Computed values

| formula | space group | case | theory | remark | result |
|---|---|---|---|---|---|
| one platinum atom on free-standing monolayer 1H-WSe2 with a vacancy of one tungsten and three of its selenium neighbours (cut from the upper face) | - | - | r2SCAN+rVV10 | not checked against measurements; the atom falls into the opening, which then holds it; a hop in from further out wasn't calculated; leaving the opening costs more | E_a for penetration of the sheet from above, from the landing site 0.00 eV; energy barrier for penetration through the sheet from below, measured from the landing site 0.00 eV |
| adsorbate-free Rh (111) facet | - | surface Rh atom (bonded to H and 9 Rh; level with the adsorbate-free surface's top heavy atom; one of 4 alike) beside reacted PH3 (split into HP (on Rh) and 2 × H (on Rh)), surface coverage 1.01 nm⁻² | PBEsol ΔSCF on r2SCAN+rVV10 geometries | its lab check passed, but had no case like this; other products may be lower | Rh 3d5/2 core-level binding energy relative to E_F (calibrated against one experimental peak) 306.80 eV; Rh 3d5/2 BE shift from the substrate signal -0.41 eV |
| amorphous In-Ga-Zn oxide (In:Ga:Zn = 2:3:1) | - | O atom (bonded to 3 Ga at 1.83 to 1.87 Å), defect-free, quenched sample 2 | r2SCAN with semicore states | such values missed their lab check; a learned potential made the glass | electric quadrupole coupling constant C_Q of the O-17 nucleus 6.44 MHz |
| GaInO4Zn | R3m, No. 160 | niobium dopant on an indium site, ordered cell, defect charge +2 | HSE06 (partly with r2SCAN force constants) + T-matrix | not checked against measurements; the defect's scattering is probably a little low; a weak resonance can come from the cell's size; the change in the bonds probably reaches beyond the atoms calculated; the real, disordered material conducts heat much less well | phonon-scattering resonance frequency f_res 2.0 THz |
| Si(111), with one OH on each top Si atom | - | etch step (*Si)3Si(OH) + HF(g) → (*Si)3SiF + H2O(g) (HF replacing OH), in-plane supercell area: 1.15 nm2 | transition-state theory on RPBE//r2SCAN+rVV10 | r2SCAN+rVV10 missed its lab check on barriers | log10 of the reaction rate per free site (s⁻¹) from the gas at 1 Torr and 25 °C -9.0; log10 of the reaction rate per free site (s⁻¹) from the gas at 1 Torr and 250 °C -4.4; log10 of the reaction rate per free site (s⁻¹) from the gas at 1 Torr and 600 °C -1.9; log10 k_ads→TS (s⁻¹) at 25 °C, adsorbed state as reactant -4.4; log10 k_ads→TS (s⁻¹) at 250 °C, adsorbed state as reactant 2.8; log10 k_ads→TS (s⁻¹) at 600 °C, adsorbed state as reactant 6.6 |
| clean Si0.5Ge0.5(100)-p(2×2) with buckled dimers | - | reaction Ge2H6 → GeH2(GeH3)* + H*, 1.22 nm² periodic slab, gas held at 10 Pa | transition-state theory on r2SCAN+rVV10 | this method missed its lab check on sticking probabilities; a lower path may exist; one random arrangement of the alloy; the product can fall back, so it assumes a further step that takes 1 s | base-10 logarithm of the per-site net rate in s⁻¹ at 150 °C, assuming no competing reactions 4.3; base-10 logarithm of the per-site net rate in s⁻¹ at 250 °C, assuming no competing reactions 3.9; base-10 logarithm of the per-site net rate in s⁻¹ at 350 °C, assuming no competing reactions 3.3; base-10 logarithm of the per-site net rate in s⁻¹ at 450 °C, assuming no competing reactions 1.7 |
| gas-phase reaction Ir(EtCp)(chd) → Ir(chd) + EtCp | - | chd: 1,3-cyclohexadiene | optB88-vdW//PBE0-D3(BJ) | not checked against measurements | Δ_rH(298 K) 472.2 kJ mol⁻¹ |
| surface reaction Al(C2H5)(acac)(ads) → Al(C2H5)(ads) + acac(ads) on Al/Ni-terminated NiAl(110) | - | acac: acetylacetonate | harmonic transition-state theory on rev-vdW-DF2 | this method missed its lab check on barriers | log10(k_f/s⁻¹) at 200 °C 1.4; log10(k_f/s⁻¹) at 300 °C 3.5; log10(k_f/s⁻¹) at 400 °C 4.9; 300 °C reverse rate constant per site at unit coverages, log10(k/s⁻¹) 10.3 |
| an isolated pair of neutral Ca and Se atoms | - | lowest electronic state found, spin-unrestricted | scalar-relativistic r2SCAN | - | 2M_S at R = 1.2 Å 2; 2M_S at R = 1.3 Å 0.00; 2M_S at R = 1.4 Å 2; 2M_S at R = 1.5 Å 2; 2M_S at R = 1.6 Å 0.00; 2M_S at R = 1.8 Å 0.00 |
| tetragonal PbTiO3 | P4mm | Bi on Pb's site, in the growth that favours it most, with chemical potentials relative to the elements of 0 eV for Bi and -0.45 eV for Pb | r2SCAN with HSE06 band edges | not checked against measurements | defect formation energy at the valence band maximum (q = +1) -1.74 eV; defect formation energy at the valence band maximum (q = 0) 1.22 eV; E_form (E_F at midgap) -0.21 eV |
| TiCl4/m-ZrO2(-111) (clean surface) | - | 0.75 intact molecules per nm² | rev-vdW-DF2//r2SCAN+rVV10 | not checked against measurements | ΔE_ads (negative means binding) -2.56 eV |
| a-AlOF | - | ligand transfer F* + Hacac → acac* + HF, which hands acac to a top Al atom (originally bonded to 4 F and 2 O), in-plane supercell area: 1.39 nm2 | r2SCAN+rVV10 | not checked against measurements; one site of one small amorphous model; the starting site has a lower form | pre-reaction adsorption energy, negative for a bound state -1.43 eV; energy of the separated products relative to the separated reactants, in the most stable surface configuration found -0.69 eV |
| adsorbate-free W (110) facet | - | surface W atom (bonded to 10 W, and to N and C of the adsorbate; 0.1 Å above the adsorbate-free surface's top heavy atom) beside reacted Zr(NMe2)4 (split into C8H23N4Zr (on W) and H (on W)), surface coverage 0.88 nm⁻² | RPBE ΔSCF on r2SCAN+rVV10 geometries | its lab check passed, but had no case like this; other products may be lower | W 4f7/2 core-level binding energy relative to E_F (calibrated against one experimental peak) 31.42 eV; W 4f7/2 BE shift from the substrate signal 0.03 eV |
| amorphous SiO2 with a methylated surface, used as a model of SiOCH, having 2.8 Si-CH3 and 1.4 OH per square nanometer | - | reaction O-H* + Ru(C6H6)(chd) → O-Ru(C6H6)(chd·H)* (Ru(C6H6)(chd) = (benzene)(1,3-cyclohexadiene)ruthenium) at a full inhibitor layer of acetic acid (bound by AcOH + OH* → C2H3O2* + H2O; 0.7 per nm²), 1.45 nm² periodic slab model | r2SCAN+rVV10 | not checked against measurements; one patch of a glass that a learned potential made; the slab may have a lower form | reaction energy to the adsorbed products, relative to the separated reactants 0.65 eV |
| Ir(111), with a quarter layer of O in fcc hollows (2×2) | - | C atom (in C10H28N5Ta; bonded to N, and to 3 Ir of the surface) of reacted Ta(NMe2)5 (split into C10H28N5Ta (on Ir and O) and 2 × H (on Ir)), coverage 0.98 per nm² | PBEsol ΔSCF on r2SCAN+rVV10 geometries | its lab check passed, but had no case like this; other products may be lower | C 1s core-level binding energy relative to E_F (calibrated against one experimental peak) 284.90 eV |
| Al3Ti | I4/mmm, No. 139 | freestanding 0.23-nm-thick (112)-oriented thin film, D022 structure, 1 atomic layer, 300 K, current along [11-1] | PBEsol on rescaled r2SCAN geometries | not checked against measurements | ballistic Landauer conductance per unit width at μ − E_F = -0.2 eV 3.43 G₀/nm; ballistic Landauer conductance per unit width at μ − E_F = -0.1 eV 2.94 G₀/nm; ballistic Landauer conductance per unit width at μ − E_F = +0.1 eV 2.96 G₀/nm; ballistic Landauer conductance per unit width at μ − E_F = +0.2 eV 3.12 G₀/nm |
| isolated neutral Ir–Ir atom pair | - | lowest-lying state found, central collision (b = 0), energy in the centre-of-mass frame | scalar-relativistic LDA | not checked against measurements | minimum approach distance at an energy of 1000 eV 0.774 Å; minimum approach distance at an energy of 3000 eV 0.587 Å |
| amorphous HfO2 with 6.7 OH/nm² | - | reaction O-H* + AlMe3 → O-AlMe2* + CH4 (AlMe3 = trimethylaluminium), 1.19 nm² periodic slab, gas held at 10 Pa | transition-state theory on rev-vdW-DF2//r2SCAN+rVV10 | this method missed its lab check on sticking probabilities; one patch of a glass that a learned potential made | base-10 logarithm of the per-site net rate in s⁻¹ at 150 °C, assuming no competing reactions 4.5; base-10 logarithm of the per-site net rate in s⁻¹ at 250 °C, assuming no competing reactions 4.4; base-10 logarithm of the per-site net rate in s⁻¹ at 350 °C, assuming no competing reactions 4.4; base-10 logarithm of the per-site net rate in s⁻¹ at 450 °C, assuming no competing reactions 4.4 |
| α-Al2O3 | R-3c | C on Al's site next to interstitial H, charge +1, spin 1/2, about C1 symmetry, nucleus: Al with 6 O at 1.82 to 2.22 Å, 3.23 Å from the atom with the most spin | r2SCAN on HSE06 geometries | this charge is never the stable one; the isotropic part lacks core polarization | isotropic ²⁷Al HFCC 13.4 MHz; axial part b of the aluminum-27 hyperfine interaction (A∥ = A_iso + 2b) 1.29 MHz |
| gaseous Fe(CO)3(NMe3) | - | name: tricarbonyl(trimethylamine)iron | r2SCAN-D4//ωB97X-D3(BJ) | not checked against measurements | vertical ionization energy 7.21 eV; vertical electron affinity 0.47 eV; EA (adiabatic) 1.10 eV; vertical photodetachment energy of the anion 1.45 eV |
| the gas-phase dissociative ionization e⁻ + RhCl2(NH2) → RhCl2 + NH2⁺ + 2 e⁻ | - | - | PBE0-D3(BJ)//ωB97X-D3(BJ) | not checked against measurements; a ground state's spin is unsure | thermochemical threshold at 0 K 13.18 eV |
| 3C-SiC | F-43m | vacancy of C next to a vacancy of C, 3C polytype, charge +1, spin 1/2, about Cs symmetry, nucleus: Si with 3 C at 1.87 to 1.91 Å and 1 Si at 2.63 Å, with the most spin, mean of 2 alike | DD-PBE0 on HSE06 geometries | - | Voronoi spin population of the atom 0.220 electrons |
| gaseous SnHI⁺ | - | doublet, cation of: hydridoiodotin | ωB97X-D3(BJ) | - | harmonic frequency ω_1 (of 3 modes, lowest first) 251 cm⁻¹; harmonic frequency ω_2 (of 3 modes, lowest first) 442 cm⁻¹; harmonic frequency ω_3 (of 3 modes, lowest first) 1764 cm⁻¹ |
| the gas-phase dissociation SnF4⁺ → SnF3⁺ + F | - | - | ωB97M-V//ωB97X-D3(BJ) | not checked against measurements | reaction energy for dissociation at 0 K 0.63 eV |